Tl2MnI2Br2 (C2/m) | r²SCAN+U+rVV10 | modulus of the Mn atomic spin moment with SO coupling 4.50 μ_B
Y6Cu5Ag (Cmmm) | DFT-r2SCAN | unscreened free-carrier plasma energy ħω_p 4.90 eV | lowest unscreened intraband plasma energy over electric-field directions 4.78 eV | lowest plasmon frequency 11.95 eV | localised surface plasmon Q factor (−ε1/ε2) for 633 nm light 0.57 | solar absorptance of an opaque sample 38 % | visible light transmittance of a 10 nm film 51 %
Bi2Cu5B4O14 (P-1) | DFT-r2SCAN | per-atom electron population of the occupied B(2p) states 1.1 | B 2p-band center vs. VBM (occupied states) -5.78 eV | per-atom electron population of the occupied O(2p) states 5.0 | O 2p-band center vs. VBM (occupied states) -4.05 eV
Rh2Ir3S8 (C2/m) | DFT-r2SCAN | Rh 4d partial density of states at the Fermi level per eV per Rh atom 0.53 | Ir 5d partial density of states at the Fermi level per eV per Ir atom 0.50 | S 3p partial density of states at the Fermi level per eV per S atom 0.40
Mg2NiSn2 (C2/m) | DFT-r2SCAN | N(EF) 0.38 per eV per atom
Na3Ce2ThS6 (C2/m) | DFT-HSE06 | calculated Eg 0.00 eV
Ti3Nb (P63/mmc) | DFT-r2SCAN | energy width ΔE of the hyperbolic window 0.00 eV | average interband dielectric loss factor ε″ over the 800–2500 nm band 41
Ca2AcSbO6 (Pc) | DFT-r2SCAN | average Ca Bader charge 1.59 e | average Ac Bader charge 2.28 e | average Sb Bader charge 3.02 e | average O Bader charge -1.41 e
Ca2ZrSe4 (Pbam) | r²SCAN+rVV10 | bulk elastic modulus 55 GPa
K2Cd2TeO6 (C2/m) | DFT-r2SCAN | electron effective mass at 2° from the normal to the ab plane 0.55 mₑ | effective electron mass m*e (⊥ to that direction) 0.35 mₑ
full-Heusler LuPd2Sn | DFT-r2SCAN | unscreened free-carrier plasma energy ħω_p 4.89 eV | lowest plasmon frequency 13.11 eV | localised surface plasmon Q factor (−ε1/ε2) for 633 nm light 0.46 | solar absorptance of an opaque sample 43 % | visible light transmittance of a 10 nm film 34 % | average interband dielectric loss factor ε″ over the 800–2500 nm band 23
Ag5As (Cmmm) | DFT-r2SCAN | abs. cross section per particle volume (small sphere in water, 400–700 nm) 24 μm²/μm³ | abs. cross section per particle volume (small sphere in water, 700–1350 nm) 4.5 μm²/μm³